Calculated properties

At the r²SCAN on HSE06 geometries level, a Ge–Mg defect pair (Ge_{Al}–Mg_{Al}) in corundum (Al2O3) (charge state -1, total spin 1/2, approximate point group C3) (remark: this charge is never the stable one) shows a net spin on all the Al atoms of 0.02 electrons, a net spin on all the Ge atoms of 0.40 electrons, a net spin on all the Mg atoms of 0.00 electrons and a net spin on all the O atoms of 0.58 electrons.